Simulation summary

AM05 gives RbK3N4F2 (space group Cm) (remark: doubtful: it includes the strain energy of another functional's geometry) an enthalpy of mixing ΔH_mix from the C2/m end members K2N2F and Rb2N2F of 3.1 meV/atom.